[a photovoltaic cell's simulation (drift-diffusion, with HSE06's gap and AMSET on r2SCAN's bands)] orthorhombic MgCdSe2 [Pna21], light: 450, lifetime: 1, gap: HSE06, bands: semilocal: PCE under a 450 nm laser = 61.8 %, Voc under 450 nm laser irradiation = 2.07 V, short-circuit responsivity under a 450 nm laser = 345 mA/W, FF under 450 nm laser irradiation = 86 %
[a device simulation on DFT inputs] Ag2Se [I4/m], light: 450, lifetime: 1, gap: own, bands: semilocal, shift: 0.9 (remark: with an input set by hand): PCE under a 450 nm laser = 0.90 %, Voc under 450 nm laser irradiation = 1.89 V, short-circuit responsivity under a 450 nm laser = 10 mA/W, FF under 450 nm laser irradiation = 51 %